- Ir4Zn3Si (I4/mmm): r2SCAN+SOC calculated band gap E_g 0.00 eV
- r-boron nitride: rVV10 hole conductivity effective mass (directional harmonic mean) 0.936 m_e
- Cu2Se3 (R-3m): LDA density of states within about 0.2 eV of the Fermi energy 0.555 states/eV per atom
- Pb2ZrO4 (I4/mmm), under 12 GPa: HSE06 V/N 14.5 Å³ per atom